With optB88-vdW, we obtain for Ru$_{Li}^{0}$ in LiSr$_2$RuO$_6$ (No. 225) (40-atom supercell, referenced to the pure elements) (remark: doubtful: it includes the strain energy of another functional's geometry) an energy of formation of 0.7 eV.

With r2SCAN, we obtain for V$_{W}^{0}$ (next to 6 S) in WSTe (No. 187) (24-atom supercell, referenced to the pure elements) (remark: doubtful: it includes the strain energy of another functional's geometry) an energy of formation of 5.5 eV.

Calculations on H$_{i}^{0}$ in KMgH$_9$C$_2$O$_{10}$ (No. 2) (46-atom supercell, referenced to the pure elements) with SevenNet-l3i5 (machine-learned potential) yield an energy of formation of 2.6 eV.

With vdW-DF2, we obtain for a neutral Zn vacancy (site 3 of 3) in Zr4NbZn5 (P4/mmm) (40-atom cell, from the pure elements) (remark: doubtful: it includes the strain energy of another functional's geometry) an energy of formation of 1.1 eV.